crystal & space group & system & theory & result \\
\hline
La8Bi3Te4Se & #166 & S substitutional on Te (STe) (site 2 of 2), 1 of 8 replaced & PBEsol & density of states within about 0.4 eV of the Fermi level 0.537 states/eV per atom \\
tetragonal SrTiO3 & I4/mcm & Pb substituting for Ti, 1 in 8 & PET-OMat-S (machine-learned potential) & substitution energy 7.90 eV \\